Simulation summary

We ran transition-state theory on RPBE//r2SCAN+rVV10 on the reaction Si-H* + SiH3Me → Si-SiH2Me* + H2 (ligand exchange on a hydrogen-ended surface) on hydrogen-passivated Si(100)-2×1 surface with one H bonded to each dimer Si atom (cell area 1.18 nm²) (remark: not checked against measurements; a lower path may exist) and found that its base-10 logarithm of the forward reaction rate (s⁻¹ per vacant site) for the gaseous reactant at 1 Torr and 100 °C is -35.7, its base-10 logarithm of the forward reaction rate (s⁻¹ per vacant site) for the gaseous reactant at 1 Torr and 200 °C is -27.6, its base-10 logarithm of the forward reaction rate (s⁻¹ per vacant site) for the gaseous reactant at 1 Torr and 300 °C is -22.4 and its base-10 logarithm of the forward reaction rate (s⁻¹ per vacant site) for the gaseous reactant at 1 Torr and 400 °C is -18.7. We ran ωB97M-V/C-PCM//B3LYP-D4 on Zn–O scission by HF2⁻(aq) in a cluster model of In, Ga, Zn or Sn oxide such as IGZO or ITO (Zn(OH)(H2O)2–OGa(OH)2(H2O)) (3 additional explicit water molecules, 1 M etchant, pathway in which the metal first binds the incoming group) (remark: this method missed its lab check; in ωB97M-V/SMD it lies below a neighboring minimum, so is no barrier from that side; includes the metal's uptake of water; the metal may hold too few waters; forms with a further bridge, which can be much lower, were left out) and found that its G_rel of the 3rd TS (Zn-O bond-breaking step, T = 25 °C, zero at isolated reactants) is -23.1 kJ mol⁻¹. When Al on Hf's site next to Ba on Hf's site in monoclinic HfO2 in P21/c (charge -3, atom: Ba with 8 O at 2.39 to 3.20 Å, part of the defect) is calculated with r2SCAN ΔSCF (remark: such values missed their lab check, which had only other elements), the Ba 3d core-level binding energy shift relative to substitutional Ba on the Hf site in charge state -2 is 0.14 eV, the initial-state contribution to the Ba 3d core-level shift relative to substitutional Ba on the Hf site in charge state -2 is 0.13 eV and the final-state relaxation contribution to the Ba 3d BE shift (reference: Ba on the Hf sublattice at charge -2) is 0.01 eV. When an In atom (with a share of the trapped electrons; neighbours O at 2.14, 2.15, 2.18 and 2.19 Å; nearest metal Ga at 2.68 Å; 1.75 Å from the defect) at an O vacancy (charge 0; the missing O was bonded to 1 In and 2 Ga; nearest metals Ga at 1.6 Å, In at 1.7 Å, Ga at 2.2 Å, Zn at 2.9 Å and In at 3.1 Å) in amorphous 2:3:1 indium-gallium-zinc oxide is calculated with r2SCAN meta-GGA (remark: a learned potential made the glass), the excess s-electron population in the atomic sphere over that of the same atom in the absence of the defect is 0.09.